Calculated properties

CHCHC on the Ni/Si-terminated NiSi(010) surface (b < a < c setting) | rev-vdW-DF2 | shortest interfacial C–Si bond, adsorbate C to surface Si: 1.87 Å | shortest interfacial C–Ni bond, adsorbate C to surface Ni: 2.11 Å | maximum C–C bond distance in the adsorbate: 1.45 Å | intra-adsorbate C–H bond length: 1.10 Å
Co(acac)3 adsorbed on Si-terminated CoSi2(111), acac: acetylacetonate | rev-vdW-DF2 | shortest interfacial C–Si bond, adsorbate C to surface Si: 2.01 Å | shortest interfacial C–Co bond, adsorbate C to surface Co: 2.09 Å | shortest interfacial O–Si bond, adsorbate O to surface Si: 1.76 Å | maximum C–C bond distance in the adsorbate: 1.53 Å | longest Co-O bond length in the adsorbate: 1.97 Å | longest C-O bond length in the adsorbate: 1.48 Å
cyclo[CH2CH2CH2CH2CH] adsorbed on Si-terminated NbSi2(10-12) | rev-vdW-DF2 | shortest interfacial C–Si bond, adsorbate C to surface Si: 1.94 Å | shortest interfacial C–Nb bond, adsorbate C to surface Nb: 2.71 Å | shortest interfacial H–Nb bond, adsorbate H to surface Nb: 2.12 Å | maximum C–C bond distance in the adsorbate: 1.56 Å
cyclo[CH2CH2CH2CH2CHCH] adsorbed on Si-terminated tetragonal WSi2(112) | rev-vdW-DF2 | shortest interfacial C–Si bond, adsorbate C to surface Si: 1.91 Å | maximum C–C bond distance in the adsorbate: 1.54 Å
CH3NC(CH3)NCH2 adsorbed on Co/Si-terminated CoSi(100) precovered with 6.8 SiCl per nm², 1.17 nm² cell | rev-vdW-DF2 (remark: the layer rearranges into a higher form than its reference, and a lower one may exist; an adsorbed state may be short-lived; the layer has a lower arrangement that the search missed) | shortest interfacial C–Si bond, adsorbate C to surface Si: 1.95 Å | shortest interfacial N–Co bond, adsorbate N to surface Co: 1.95 Å | shortest interfacial N–Si bond, adsorbate N to surface Si: 1.85 Å | longest C-N bond length in the adsorbate: 1.47 Å | intra-adsorbate C–C bond length: 1.49 Å
CNH adsorbed on the (131) surface of C54-phase TiSi2 with mixed Si/Ti termination (lattice parameters a < b < c) | rev-vdW-DF2 | shortest interfacial C–Si bond, adsorbate C to surface Si: 1.89 Å | shortest interfacial C–Ti bond, adsorbate C to surface Ti: 2.30 Å | shortest interfacial N–Ti bond, adsorbate N to surface Ti: 2.12 Å | intra-adsorbate C–N bond length: 1.43 Å | intra-adsorbate N–H bond length: 1.03 Å
CCN/Mo3Si(110) (Si-terminated) | rev-vdW-DF2 | shortest interfacial C–Si bond, adsorbate C to surface Si: 1.82 Å | shortest interfacial C–Mo bond, adsorbate C to surface Mo: 2.19 Å | shortest interfacial N–Si bond, adsorbate N to surface Si: 1.87 Å | intra-adsorbate C–C bond length: 1.33 Å | intra-adsorbate C–N bond length: 1.23 Å
CH3CCHC(CH2)O/NiSi2(111) (Si-terminated) | rev-vdW-DF2 | shortest interfacial C–Si bond, adsorbate C to surface Si: 1.87 Å | shortest interfacial C–Ni bond, adsorbate C to surface Ni: 2.12 Å | shortest interfacial O–Si bond, adsorbate O to surface Si: 1.68 Å | maximum C–C bond distance in the adsorbate: 1.54 Å | intra-adsorbate C–O bond length: 1.46 Å
CH3CHC adsorbed on Si-terminated ZrSi2(021) (axes c < a < b) | rev-vdW-DF2 | shortest interfacial C–Si bond, adsorbate C to surface Si: 1.85 Å | shortest interfacial C–Zr bond, adsorbate C to surface Zr: 2.32 Å | maximum C–C bond distance in the adsorbate: 1.50 Å | intra-adsorbate C–H bond length: 1.10 Å
CHC/TaSi2(10-12) (Si-terminated) | rev-vdW-DF2 | shortest interfacial C–Si bond, adsorbate C to surface Si: 1.87 Å | shortest interfacial C–Ta bond, adsorbate C to surface Ta: 2.33 Å | intra-adsorbate C–C bond length: 1.42 Å | intra-adsorbate C–H bond length: 1.10 Å
surface-bound CH2CHC on (10-11)-oriented hexagonal MoSi2 with silicon termination | rev-vdW-DF2 | shortest interfacial C–Si bond, adsorbate C to surface Si: 1.92 Å | shortest interfacial C–Mo bond, adsorbate C to surface Mo: 2.24 Å | maximum C–C bond distance in the adsorbate: 1.48 Å | intra-adsorbate C–H bond length: 1.10 Å
HfCp2Me2 adsorbed on dried amorphous SiO2, with strained, exposed Si and 1.4 free OH per nm², molecularly adsorbed at 0.69 per nm² | r2SCAN+rVV10 (remark: one small patch, and a learned potential made the glass; the surface is metastable, as it has a lower form; at best metastable, as a reacted form is lower in r2SCAN+rVV10) | closest bonding distance of adsorbate C to surface Si: 1.93 Å | largest Δd(Hf-C) on adsorption: 0.209 Å | largest Δd(C-H) on adsorption: 0.013 Å